| compound | symmetry | system | functional | remark | result |
|---|---|---|---|---|---|
| tetragonal barium strontium titanium oxide BaSr2Ti3O9 | P4/mmm | with the lattice vectors of BaSr2Hf3O9 | DFT-PBEsol | - | computed E_g^dir 1.865 eV |
| trigonal cesium yttrium cadmium iodide CsYCdI6 | P312 | - | DFT-HSE06 | - | computed E_g^dir 3.467 eV |
| HgZnSe2 | P3m1 | - | r²SCAN0 | - | computed E_g^dir 1.421 eV |
| SrMgSSe | R3m | - | DFT-HSE06 | - | computed E_g^dir 3.638 eV |
| hexagonal Ba3B2Ti3O12 | P-62m | (0001)-plane biaxial strain: +0.8% | HISS | - | computed E_g^dir 4.964 eV |
| orthorhombic CsO2Cl | Cmcm | - | DFT-HSE06 | - | computed E_g^dir 4.502 eV |
| orthorhombic HgZn2STe2 | Imm2 | - | DFT-r2SCAN | - | computed E_g^dir 0.627 eV |
| tetragonal Zn2MgSSe2 | I-4m2 | - | mBEEF | - | computed E_g^dir 2.734 eV |
| tetragonal Cd2GeSiAs4 | I-4 | at p = 6 GPa | DFT-HSE06 | - | computed E_g^dir 1.455 eV |
| KGa2F7 | Cmmm | - | DFT-HSE06 | - | computed E_g^dir 6.550 eV |
| rhombohedral caesium lead bromide (CsPbBr3) | R-3c | (0001)-plane biaxial strain: +3% | DFT-HSE06 | - | computed E_g^dir 2.612 eV; strain energy E_s 6.665 meV per atom; average in-plane stress (σ_xx + σ_yy)/2 (tensile > 0) 0.860 GPa |
| triclinic Si4S7O | P1 | - | DFT-HSE06 | - | computed E_g^dir 4.037 eV |
| rhombohedral Zn2Mg2S3Te | R3m | (0001)-plane biaxial strain: -0.75% | TM | doubtful: the cell isn't fully relaxed | computed E_g^dir 0.450 eV |
| GeSc4STe6 | P-3m1 | - | DFT-HSE06 | - | computed E_g^dir 1.326 eV |
| rhombohedral ZnCd5SSe5 | R3 | (0001)-plane biaxial strain: +0.5% | DFT-HSE06 | - | computed E_g^dir 1.756 eV; strain energy E_s 0.395 meV per atom; average in-plane stress (σ_xx + σ_yy)/2 (tensile > 0) 0.461 GPa |
| orthorhombic ZnSiPSb | I212121 | with the lattice vectors of ZnSiPAs | DFT-HSE06 | - | computed E_g^dir 0.919 eV |